Computed values

Task: estimate the Meep, on r2SCAN with the gap of HSE06 result for NiAs2O4 (P42/mbc).
Answer: 248 nm extinction ratio as a wire-grid polarizer 6.7 dB and transmission of the wire grid at 248 nm 78 %

Q: What does r²SCAN give for the (01-12) surface of Pt3ZnB (R-3m)?
A: The work function is 5.09 eV.

Task: estimate the r2SCAN+rVV10 result for monoclinic CaTe3O8 (C2/c).
Answer: formation enthalpy -1.61 eV per atom

Task: estimate the HSE result for tetragonal Y2Sc2Ga2O (I4/mmm).
Answer: phonon MFP at 50% of cumulative κL at 300 K from the HSE06 Boltzmann transport equation 45.8 nm and four-phonon scattering fraction for heat-carrying phonons at 300 K (BTE, HSE06) 9.0 %

Q: What does HSEsol give for orthorhombic Mg4ZnSe5 (Cmc21)?
A: The calculated bandgap is 3.27 eV.

Q: What does HSE give for NaCl-type SrS?
A: The calculated bandgap is 3.44 eV.
When it is measured, the band gap is 4.3 eV (face-centred cubic).

Q: What does r²SCAN give for AuCu3-type LaPd3?
A: The r2SCAN resistivity of a square wire of width 8 nm at 300 K, including any spin-orbit correction is 18.0 uOhm cm, the τ_Drude (300 K, r2SCAN, SOC-corrected where applicable) is 29.2 fs, the r2SCAN Ziman electron-phonon resistivity at 77 K, SOC-corrected where applicable is 1.56 uOhm cm, the Drude plasma frequency from r2SCAN, SOC-corrected where applicable is 4.61 eV, the r2SCAN phonon-limited temperature coefficient of resistivity α at 300 K with any correction for spin-orbit coupling is 0.346 % per K and the electrical resistivity anisotropy ratio (max/min) is 1.00.

Q: What does Meep, on r2SCAN with the gap of HSE06 give for orthorhombic NdCoO3?
A: The 248 nm extinction ratio as a wire-grid polarizer is 18.4 dB and the transmission of the wire grid at 248 nm is 53 %.